Calculated properties

At the PBEsol + Boltzmann transport level, δ-Pd<sub>2</sub>Al<sub>3</sub> (remark: the same calculation in r2SCAN missed its lab check) shows a ρ<sub>ph</sub> along the a axis at 373 K of 7.40 μΩ-cm, a phonon-limited electrical resistivity along c at 373 K of 10.0 μΩ-cm and a ρ<sub>ph</sub>,avg at 373 K (average over directions) of 8.10 μΩ-cm. According to HSE06, fluorine substituting for oxygen in amorphous gallium zinc oxide with Ga:Zn = 1:5 (remark: a learned potential made the glass; not checked against measurements; some of its traps are shallow in r2SCAN, and may ionise in a larger cell) has a standard deviation of the (+1/-1) charge transition level over sites of 0.25 eV.